At the PBEsol level, cubic ordered Hf0.75Ti0.25N [Pm-3m] shows an average DOS within approximately ±0.4 eV of the Fermi level of 0.364 states/eV per atom, an isotropic shear modulus μ (Hill approximation) of 177.2 GPa, a VRH Young's modulus of 442.0 GPa, a Γ-point frequency of the computational cell's topmost phonon branch of 549.4 cm⁻¹, an E_mix (ref. TiN and HfN, both Fm-3m) of 17.43 meV per atom and a VRH Poisson's ratio of 0.247.
At the LDA level, tetragonal ordered Mg0.5Cd0.5Ag [P4/mmm] shows an average DOS within approximately ±0.4 eV of the Fermi level of 0.262 states/eV per atom.
According to r2SCAN, rock-salt zirconium carbide [Fm-3m] has an average DOS within approximately ±0.4 eV of the Fermi level of 0.143 states/eV per atom, a direction-averaged ω_p of 3.220 eV and a ρ × λ (directional average) of 32.36 10⁻¹⁶ Ω m².
At the PBEsol level, cubic Sc4SeN3 [Pm-3m] shows an average DOS within approximately ±0.4 eV of the Fermi level of 0.157 states/eV per atom, an isotropic shear modulus μ (Hill approximation) of 118.2 GPa, a VRH Young's modulus of 285.1 GPa, a Γ-point frequency of the computational cell's topmost phonon branch of 522.1 cm⁻¹, a VRH Poisson's ratio of 0.206 and a longitudinal wave velocity of the polycrystalline aggregate of 8.257 km/s.